Calculated properties

formula  system  method  remark  common logarithm of an upper bound to k in s⁻¹ at 300 °C, N2 bath gas at 100 Pa
gas-phase reaction MoOF2 → MoF2 + O  -  a collision-limit estimate on PBE0-D3(BJ) with Lindemann falloff  not checked against measurements  -43.7
the gas-phase reaction Zn(C2H5)Cl → ZnCl + C2H5  -  a collision-limit estimate on r2SCAN-D4//PBE0-D3(BJ) with Lindemann falloff  not checked against measurements  -6.7
the gas-phase reaction RhCl(PF3)2 → RhCl(PF3) + PF3  -  a collision-limit estimate on ωB97M-V//PBE0-D3(BJ) with Lindemann falloff  not checked against measurements; unsure, as CCSD(T) disagrees; spin-orbit coupling is treated only roughly; a ground state's spin is unsure; the products need a change of spin  2.2
gas-phase reaction Si(CH3)3(N(CH3)2) → Si(CH3)3(N(CH2)(CH3)) + H  -  a collision-limit estimate on PBE0-D3(BJ) with Lindemann falloff  not checked against measurements  -15.7
gas-phase reaction Co(CO)4 → Co(CO)3 + CO  -  a collision-limit estimate on CCSD(T)//PBE0-D3(BJ) with Lindemann falloff  not checked against measurements  3.4
gas-phase reaction Al(C2H5)F2 → AlF2 + C2H5  -  a collision-limit estimate on PBE0-D3(BJ) with Lindemann falloff  not checked against measurements  -9.6
gas-phase reaction Cu(P(CH3)3)(acac) → Cu(acac) + P(CH3)3  acac: acetylacetonate  a collision-limit estimate on ωB97M(2)//PBE0-D3(BJ) with Lindemann falloff  not checked against measurements  0.6
the gas-phase reaction Al(C2H5)2(dmap) → Al(CH3NCH2CH(CH3)O)(C2H5)2 + CH3  dmap: 1-dimethylamino-2-propoxide  a collision-limit estimate on ωB97M-V//PBE0-D3(BJ) with Lindemann falloff  not checked against measurements  -9.9
the gas-phase reaction AlClF2 → AlF2 + Cl  -  a collision-limit estimate on CCSD(T)//PBE0-D3(BJ) with Lindemann falloff  not checked against measurements  -30.2
gas-phase reaction Rh(EtCp)(chd) → Rh(EtCp) + chd  chd: 1,3-cyclohexadiene  a collision-limit estimate on r2SCAN-D4//PBE0-D3(BJ) with Lindemann falloff  not checked against measurements; the products need a change of spin  -10.8
gas-phase reaction WOI4 → WI4 + O  -  a collision-limit estimate on PBE0-D3(BJ) with Lindemann falloff  not checked against measurements  -31.1
gas-phase reaction ZrCl4 → ZrCl3 + Cl  -  a collision-limit estimate on ωB97M(2)//PBE0-D3(BJ) with Lindemann falloff  not checked against measurements  -26.0
gas-phase reaction Zn(C2H5)F → ZnF + C2H5  -  a collision-limit estimate on PBE0-D3(BJ) with Lindemann falloff  not checked against measurements  -7.8
gas-phase reaction Al(MeCp)I2 → AlI2 + MeCp  -  a collision-limit estimate on r2SCAN-D4//PBE0-D3(BJ) with Lindemann falloff  not checked against measurements  -7.0
gas-phase reaction CoCp(CO)2 → Co(CO)2 + Cp  -  a collision-limit estimate on CCSD(T)//PBE0-D3(BJ) with Lindemann falloff  not checked against measurements; a large T1 diagnostic  -16.4
gas-phase reaction RhCl(CO)2 → Rh(CO)2 + Cl  -  a collision-limit estimate on CCSD(T)//PBE0-D3(BJ) with Lindemann falloff  not checked against measurements  -16.2
gas-phase reaction N2 → 2 N  -  a collision-limit estimate on r2SCAN-D4//PBE0-D3(BJ) with Lindemann falloff  not checked against measurements  -75.9
gas-phase reaction CH3NNH → CH3NN + H  -  a collision-limit estimate on PBE0-D3(BJ) with Lindemann falloff  not checked against measurements  -9.0
gas-phase reaction Rh(EtCp)(chd) → Rh(chd) + EtCp  chd: 1,3-cyclohexadiene  a collision-limit estimate on ωB97M-V//PBE0-D3(BJ) with Lindemann falloff  not checked against measurements; unsure, as CCSD(T) disagrees; a structure keeps a stray imaginary mode  -17.9
the gas-phase reaction RhH(CO)4 → Rh(CO)4 + H  -  a collision-limit estimate on ωB97M-V//PBE0-D3(BJ) with Lindemann falloff  not checked against measurements  -9.6
gas-phase reaction AlH2(CH3CH(CH3)O) → AlH2(CH3CHO) + CH3  -  a collision-limit estimate on PBE0-D3(BJ) with Lindemann falloff  not checked against measurements  -11.4
gas-phase reaction HCHO → HCO + H  -  a collision-limit estimate on r2SCAN-D4//PBE0-D3(BJ) with Lindemann falloff  not checked against measurements  -20.9
gas-phase reaction HBr → Br + H  -  a collision-limit estimate on PBE0-D3(BJ) with Lindemann falloff  not checked against measurements  -25.1
gas-phase reaction BH2Br → BHBr + H  -  a collision-limit estimate on ωB97M-V//PBE0-D3(BJ) with Lindemann falloff  not checked against measurements  -28.1
gas-phase reaction AlH(CH3)I → Al(CH3)I + H  -  a collision-limit estimate on ωB97M(2)//PBE0-D3(BJ) with Lindemann falloff  not checked against measurements  -15.6
the gas-phase reaction SiH3N(CH3)2 → SiH2N(CH3)2 + H  -  a collision-limit estimate on r2SCAN-D4//PBE0-D3(BJ) with Lindemann falloff  not checked against measurements  -15.3
gas-phase reaction Al(EtCp)I2 → AlHI2 + cyclo[C(CHCH3)CHCHCHCH]  -  transition-state theory on r2SCAN-D4//PBE0-D3(BJ) with Lindemann falloff  the same calculation in ωB97M-V missed its lab check on main-group rates; the saddle lies below the separated products; a bond opens before this saddle, over an unknown barrier  -2.0
the gas-phase reaction TaH3Cp2 → TaH3Cp + Cp  -  a collision-limit estimate on ωB97M(2)//PBE0-D3(BJ) with Lindemann falloff  not checked against measurements; far from the other functionals  -23.3
gas-phase reaction MoOBr → MoBr + O  -  a collision-limit estimate on PBE0-D3(BJ) with Lindemann falloff  not checked against measurements  -41.9
gas-phase reaction AlH3(N(CH3)3) → AlH2(N(CH3)3) + H  -  a collision-limit estimate on r2SCAN-D4//PBE0-D3(BJ) with Lindemann falloff  not checked against measurements  -14.9
gas-phase reaction ZnF2 → ZnF + F  -  a collision-limit estimate on ωB97M(2)//PBE0-D3(BJ) with Lindemann falloff  not checked against measurements  -33.7
gas-phase reaction Al(N(CH3)2)(C2H5)2 → Al(C2H5)2 + N(CH3)2  -  a collision-limit estimate on r2SCAN-D4//PBE0-D3(BJ) with Lindemann falloff  not checked against measurements  -13.4